First-principles data

Compound, Space group, System, Functional, Remark, Result
adsorbed CH₂CHCHCHO on Ru(0001), -, -, rev-vdW-DF2, -, shortest bond from adsorbate C to surface Ru 2.17 Å; shortest bond from adsorbate O to surface Ru 2.06 Å; longest C-C bond length within the adsorbate 1.45 Å; C-O bond length within the adsorbate 1.31 Å
"a fault with a vector of about [0.25 -0.5 0.25], which began as the Al-rich antiphase boundary on (1 0 1) with displacement vector 1/2[1 -1 0] in L12 Al3Lu", -, -, r²SCAN, it slid to another displacement vector as it relaxed, excess volume per area (against the perfect crystal with as many atoms) 0.02 Å; shortest Al-Al distance 2.62 Å; shortest Al-Lu distance 2.94 Å; shortest Lu-Lu distance 4.16 Å
rutile niobium dioxide, "P4₂/mnm, no. 136", r2SCAN-relaxed structure, r²SCAN, the lattice has imaginary phonons at 295 K in one or more functionals, "product ρλ of resistivity and mean free path (constant mean free path, along a) 19.6 ×10⁻¹⁶ Ω m²; product ρλ of resistivity and mean free path (constant mean free path, along c) 6.24 ×10⁻¹⁶ Ω m²; product ρλ of resistivity and mean free path (constant mean free path, from the conductivity's mean over directions) 11.4 ×10⁻¹⁶ Ω m²"
gas-phase reaction TaF4(NHMe) → TaHF4 + HN=CH2, -, -, transition-state theory on ωB97M(2)//PBE0-D3(BJ), not checked against measurements; the saddle lies below the separated products, log10 of the high-pressure rate constant in s⁻¹ (200 °C) -9.2; log10 of the high-pressure rate constant in s⁻¹ (300 °C) -5.3; log10 of the high-pressure rate constant in s⁻¹ (400 °C) -2.6
bare Cu(111), -, "reaction hexyne → C6H9* + H* (by C-H scission; hexyne = 3-hexyne), 0.88 nm² cell", RPBE//r2SCAN+rVV10, r2SCAN+rVV10 missed its lab check on barriers, activation barrier (from the adsorbed state) 1.33 eV; transition-state energy (relative to the separated reactants) 1.42 eV
gas-phase dissociative electron attachment e⁻ + Ru(chd)(CO) → Ru(CO)⁻ + chd, -, "chd: 1,3-cyclohexadiene", B2GP-PLYP-D3(BJ)//ωB97X-D3(BJ), not checked against measurements; spin-contaminated, thermochemical threshold energy at 0 K 1.90 eV
aqueous half-reaction [SeO3(OH)]⁻ + 2 H⁺ + 2 e⁻ ⇌ [SeO2(OH)]⁻ + H2O, -, -, r2SCAN-D4/SMD//B3LYP-D4 with 12 explicit outer waters, the method's mean absolute error on like measurements is 0.30 V, standard reduction potential vs SHE 0.81 V
amorphous HfO₂ layer between (001)-oriented TiN electrodes, -, Ti atom (bonded to 5 N at 2.07 to 2.16 Å and 1 O at 2.11 Å; in the electrode's outer plane) in a stack, PBEsol ΔSCF on r2SCAN geometries, "atoms' shifts narrowly missed their lab check; one small model of the interface; the stack has a lower, rebuilt form", "core-level Ti 2p3/2 binding energy (from the Fermi level, calibrated to one measured line) 455.87 eV; core-level Ti 2p binding-energy shift (relative to the mean line inside the electrode) 0.26 eV; initial-state part of the Ti 2p shift (relative to the mean line inside the electrode) 0.32 eV; final-state (screening) part of the Ti 2p shift (relative to the mean line inside the electrode) -0.06 eV"
Σ43 (335)[1-10] symmetric tilt grain boundary in fcc Rh, -, -, RPBE, not checked against measurements; a lower structure may exist; may depend on the cell's size, work of separation 3.04 J/m²
gaseous RhCp(CO)(CNMe), -, name: carbonyl(cyclopentadienyl)(methyl isocyanide)rhodium, ωB97M-V//ωB97X-D3(BJ), -, C 2p share of the orbital emptied by vertical ionization 52 %; Rh 4d share of the orbital emptied by vertical ionization 35 %; N 2p share of the orbital emptied by vertical ionization 5 %; O 2p share of the orbital emptied by vertical ionization 5 %; root-mean-square radius of the orbital emptied by vertical ionization 2.1 Å
second transition state in the aqueous cleavage of the Si-As bond of Si(OH)3-AsH2 (a cluster model of arsenic-doped silicon) by OH⁻, -, "3 further explicit waters, etchant at 1 mol/L, associative path; at this point: Si-As breaks", B3LYP-D4/C-PCM, -, Si-As distance (bond to the leaving group) 2.859 Å; magnitude of the imaginary frequency 80 cm-1
t-Hf₀.₅Zr₀.₅O₂:Y (P42/nmc) with 6.25% Y on the cation sublattice and 1.56% charge-compensating V_O on the O sublattice, -, "-1% biaxial strain relative to the polar phase's (001) plane, lowest-energy orientation for this phase, one Hf₁₅Zr₁₅Y₂O₆₃ SQS cell", r2SCAN+rVV10, -, density 8.163 g/cm³; effective polar phonon frequency 210 cm-1
anosovite-type tantalum(V) nitride, -, "Zn_Ta defect, occupying 8f with 6 N neighbours averaging 2.09 Å, Zn at 0 eV and Ta at -1.68 eV relative to the elemental phases", r2SCAN with HSE06 band edges, not checked against measurements, formation energy with Fermi level at valence band top (charge +1) 3.94 eV; formation energy with Fermi level at valence band top (charge 0) 4.91 eV; formation energy with Fermi level at valence band top (charge -2) 7.47 eV; formation energy with Fermi level at valence band top (charge -3) 8.24 eV
"methylated amorphous SiO2 (a model of SiOCH), with 2.8 Si-CH3 and 1.4 OH per nm²", -, "reaction [C4H12NSi]* + CoCp(CO)2 → [C4H12NSi]Co(C5H5)(CO)* + CO (CoCp(CO)2 = dicarbonyl(cyclopentadienyl)cobalt) at a full inhibitor layer of bis(dimethylamino)dimethylsilane (bound by SiMe2(NMe2)2 + H* → SiC4H12N* + C2H7N; 0.7 per nm²), 1.45 nm² cell", HSE06-D3(BJ)//r2SCAN+rVV10, not checked against measurements; one patch of a glass that a learned potential made; the slab may have a lower form, reaction energy (from the separated reactants to the adsorbed products) 0.99 eV; reaction energy (from the separated reactants to the separated products) 1.01 eV
C, Fd-3m, "Cl on C's site, charge 0, spin 3/2, about C2v symmetry", HSE, such values missed their lab check; the ground state is unsure; not corrected for spin contamination, zero-field splitting D (spin-spin part only) 1511 MHz; size of the zero-field splitting E (spin-spin part only) 296 MHz
SnO₂ (rutile), -, "stress-free, space group P42/mnm, the ideal rutile cell's axes a ≤ b", r2SCAN+rVV10, -, lattice constant a 4.747 Å; lattice constant b 4.747 Å; lattice constant c 3.201 Å; volume per formula unit 36.07 Å³